Simulation summary

Calculations on an ordered monolayer of the phosphonic acid C11H25O3P (R-PO(OH)2 → RPO3H* + ½ H2, R = undecyl) on (111) face of bare nickel (molecular coverage 4.81 nm⁻², 1 per periodic cell) with BEEF-vdW on rev-vdW-DF2 geometries (remark: not checked against measurements) yield a monolayer formation energy per molecule from the uncoated substrate and the vapor (negative values favorable) of -1.79 eV and a work function of the surface without the monolayer of 5.28 eV.
Calculations on an ordered monolayer of the phosphonic acid C11H26NO3P (R-PO(OH)2 → RPO3H* + ½ H2, R = 11-aminoundecyl) on (111) face of bare rhodium (molecular coverage 4.02 nm⁻², 1 per periodic cell) with BEEF-vdW on rev-vdW-DF2 geometries (remark: not checked against measurements) yield a monolayer formation energy per molecule from the uncoated substrate and the vapor (negative values favorable) of -1.60 eV and a work function of the surface without the monolayer of 5.37 eV.
With r²SCAN+rVV10 on rev-vdW-DF2 geometries, we obtain for an ordered monolayer of the carboxylic acid C11H5F17O2 (R-COOH → RCOO* + H*, R = 1H,1H,2H,2H-perfluorodecyl, H* on a surface anion) on bare tetragonal SrTiO3(001), TiO2-ended (molecular coverage 1.65 nm⁻², 1 per periodic cell) (remark: not checked against measurements) a monolayer formation energy per molecule from the uncoated substrate and the vapor (negative values favorable) of -3.49 eV.
With BEEF-vdW on rev-vdW-DF2 geometries, we obtain for an ordered monolayer of the thiol C11H22S (R-SH → RS* + H*, R = undec-10-enyl, H* on a surface anion) on bare monoclinic ZrO2(-111) (2.25 molecules per nm², 1 per cell) (remark: not checked against measurements) a monolayer formation energy per molecule from the uncoated substrate and the vapor (negative values favorable) of -1.63 eV.
Calculations on an ordered monolayer of the carboxylic acid C13H26O2 (R-COOH → RCOO* + ½ H2, R = dodecyl) on (0001) face of bare rhenium (molecular coverage 5.08 nm⁻², 1 per periodic cell) with r²SCAN+rVV10 on rev-vdW-DF2 geometries (remark: not checked against measurements) yield a monolayer formation energy per molecule from the uncoated substrate and the vapor (negative values favorable) of -2.50 eV and a work function of the surface without the monolayer of 5.17 eV.
With rev-vdW-DF2, we obtain for an ordered monolayer of the thiol C6H6S (R-SH → RS* + H*, R = phenyl, H* on a surface anion) on bare RuO2(110) (5.1 molecules per nm², 2 per cell) (remark: not checked against measurements; r2SCAN+rVV10's magnetism here may be an artefact; without spin, though the layer may be magnetic) a monolayer formation energy per molecule from the uncoated substrate and the vapor (negative values favorable) of -1.95 eV and an area-normalized reaction energy with respect to the uncoated substrate and the vapor (negative values favorable) of -9.9 eV/nm².
Calculations on an ordered monolayer of the thiol C6H6S (R-SH → RS* + H*, R = phenyl, H* on a surface anion) on bare rutile TiO2(110) (5.23 molecules per nm², 2 per cell) with r²SCAN+rVV10 on rev-vdW-DF2 geometries (remark: not checked against measurements; sensitive to the slab's thickness; not every molecule is bonded to the surface; protons moved, so the layer isn't quite the equation's product) yield a monolayer formation energy per molecule from the uncoated substrate and the vapor (negative values favorable) of -0.96 eV.
Calculations on an ordered monolayer of the alkyne C14H26 (R-C≡CH → RCC* + ½ H2, R = dodecyl) on (111) face of bare platinum (molecular coverage 3.75 nm⁻², 1 per periodic cell) with r²SCAN+rVV10 on rev-vdW-DF2 geometries (remark: not checked against measurements) yield a monolayer formation energy per molecule from the uncoated substrate and the vapor (negative values favorable) of -2.49 eV and a work function of the surface without the monolayer of 5.84 eV.
Calculations on an ordered monolayer of the carboxylic acid C8H8O2 (R-COOH → RCOO* + ½ H2, R = benzyl) on bare Co(0001) (3.17 molecules per nm², 1 per cell) with rev-vdW-DF2 (remark: not checked against measurements) yield a monolayer formation energy per molecule from the uncoated substrate and the vapor (negative values favorable) of -1.44 eV, an area-normalized reaction energy with respect to the uncoated substrate and the vapor (negative values favorable) of -4.6 eV/nm² and a work function of the surface without the monolayer of 5.23 eV.
Calculations on an ordered monolayer of the silanetriol C6H8O3Si (O-H* + R-Si(OH)3 → O-Si(OH)2R* + H2O, R = phenyl) on hydroxylated wurtzite ZnO(0001), with 5.6 bridging OH per nm² (molecular coverage 3.7 nm⁻², 2 per periodic cell) with rev-vdW-DF2 (remark: not checked against measurements; the polar slab has an unscreened field; the silanes aren't cross-linked; protons moved, so the layer isn't quite the equation's product; includes a rearrangement of the surface) yield a monolayer formation energy per molecule from the uncoated substrate and the vapor (negative values favorable) of -1.84 eV and an area-normalized reaction energy with respect to the uncoated substrate and the vapor (negative values favorable) of -6.8 eV/nm².
With r²SCAN+rVV10 on rev-vdW-DF2 geometries, we obtain for an ordered monolayer of the thiol C6H5F9S (R-SH → RS* + H*, R = 1H,1H,2H,2H-perfluorohexyl, H* on a surface anion) on clean (001) surface of monoclinic HfO$_{2}$ (molecular coverage 1.9 nm⁻², 1 per periodic cell) (remark: not checked against measurements; the surface may rebuild to a lower form; includes a rearrangement of the surface) a monolayer formation energy per molecule from the uncoated substrate and the vapor (negative values favorable) of -2.69 eV.
With rev-vdW-DF2, we obtain for an ordered monolayer of the phosphonic acid C4H11O3P (R-PO(OH)2 → RPO3H* + H*, R = butyl, H* on a surface anion) on α-Al$_{2}$O$_{3}$ (surface orientation (1$\bar{1}$02), no adsorbates) (molecular coverage 4.11 nm⁻², 1 per periodic cell) (remark: not checked against measurements) a monolayer formation energy per molecule from the uncoated substrate and the vapor (negative values favorable) of -4.23 eV and an area-normalized reaction energy with respect to the uncoated substrate and the vapor (negative values favorable) of -17.4 eV/nm².